Computed values

With HSE06, we obtain for polar orthorhombic (Pca21) ZrO2 with Gd on 12.5% of the cation sites, Ti on 6.25% of the cation sites and compensating vacancies on 3.12% of the O sites (stress-free, one quasi-random Zr26Gd4Ti2O62 cell) (remark: not checked against measurements; the polar phase is strongly distorted) an a-axis length of 5.241 Å, a b lattice parameter of 5.114 Å and a c-axis length of 5.120 Å.
With r2SCAN, we obtain for NiOZr3 [Cmcm] (axes a < c < b) a unit cell dimension a of 3.336 Å, a b lattice parameter of 10.942 Å and a unit cell dimension c of 8.787 Å.